DFT results

With r2SCAN, we obtain for a (101)-oriented surface of ZrAs2 (zirconium diarsenide) [Pnnm] a work function Φ of 4.99 eV. Calculations on a (110)-oriented Ni2MoTa3 surface [Fmm2] (no spin) with r2SCAN yield a work function Φ of 4.36 eV. With r2SCAN, we obtain for the (211) surface of B2 FeCo [Pm-3m] a work function Φ of 4.22 eV. Calculations on the (01-18) surface of AgTcO3 [R-3c] with r2SCAN yield a work function Φ of 4.99 eV. With r2SCAN, we obtain for the (121) surface of La2Pt5Bi3 [Ibam] a work function Φ of 3.13 eV. Calculations on a (110)-oriented surface of CrSi2 (chromium disilicide) [I4/mmm] (no spin) with r2SCAN yield a work function Φ of 4.16 eV. When CrSi2 (P6222) is measured, the work function is 3.78 eV. Calculations on the (10-11) surface of Hf2OsC [R-3m] with r2SCAN yield a work function Φ of 3.75 eV. With r2SCAN, we obtain for a (0001)-oriented CuPd2 surface [P-3m1] a work function Φ of 5.21 eV. Calculations on a (0001)-oriented Sc6K2Te9 surface [P-31m] with r2SCAN+rVV10 yield a work function Φ of 1.04 eV. Calculations on a (10-12)-oriented Pt2MgSi surface [P63/mmc] with r2SCAN yield a work function Φ of 4.14 eV. With r2SCAN, we obtain for the (0001) surface of Sc3HfN [R-3m] a work function Φ of 3.68 eV. Calculations on a (11-20)-oriented Ni18Ge7Si2 surface [R3m] (no spin) with r2SCAN yield a work function Φ of 4.84 eV.